First-principles data

Q: What does r2SCAN+rVV10 give for a surface Si atom (bonded to 3 N, and to O of the adsorbate; 2.3 Å below the adsorbate-free surface's top heavy atom) beside reacted benzaldehyde (inserted into a surface Si-N bond) on amorphous Si3N4 with areal densities of 4.3 × 10¹⁴ NH2/cm² and 4.3 × 10¹⁴ NH/cm² (coverage = 0.86/nm2) (remark: one small patch, and a learned potential made the glass; the surface is metastable, as it has a lower form; other products may be lower)?
A: The distance from Si to its nearest bonded N neighbour is 1.68 Å, the distance from Si to its farthest bonded N neighbor is 1.70 Å and the d(Si–O_ads) is 1.67 Å.